DFT results

Compound; Case; Functional; Remark; Result
rutile TiO2 with 1 Ti replaced by Ga and 1 O by Cl in a supercell of 16 formula units; lowest arrangement found, stress-free, space group Cm, the ideal rutile cell's axes a ≤ b; PBEsol on r2SCAN+rVV10 geometries; "not checked against measurements; the rutile cell can't hold a distortion that may lower it"; "mean Born effective charge Z*_aa of O -2.85 e; mean Born charge of oxygen in the b direction -2.85 e; site-averaged BEC of O along c -3.58 e; mean Born effective charge Z*_aa of Cl -1.29 e; mean Born charge of chlorine in the b direction -1.29 e; site-averaged BEC of Cl along c -1.46 e"
8-formula-unit perovskite BaZrO3 cell containing 1 Ba in place of Zr and 1 vacant O site; lowest arrangement found, stress-free, space group P1, pseudocubic axes a ≤ b ≤ c; PBEsol on r2SCAN+rVV10 geometries; not checked against measurements; "mean Born effective charge Z*_aa of O -2.76 e; mean Born charge of oxygen in the b direction -2.86 e; site-averaged BEC of O along c -2.86 e"
(001)-oriented rock-salt MgO/ZnO superlattice; 2 and 1 cation planes in turn, stress-free, space group I4/mmm, pseudocubic axes a ≤ b; PBEsol on r2SCAN+rVV10 geometries; not checked against measurements; "mean Born effective charge Z*_aa of O -2.11 e; mean Born charge of oxygen in the b direction -2.11 e; site-averaged BEC of O along c -2.10 e"
perovskite cell of 8 SrTiO3 units with co-substitution of 6 Sr by Ca and 6 Ti by Hf; one quasi-random cell, stress-free, space group P1, pseudocubic axes a ≤ b ≤ c; PBEsol on r2SCAN+rVV10 geometries; not checked against measurements; "mean Born effective charge Z*_aa of O -2.75 e; mean Born charge of oxygen in the b direction -2.77 e; site-averaged BEC of O along c -2.71 e"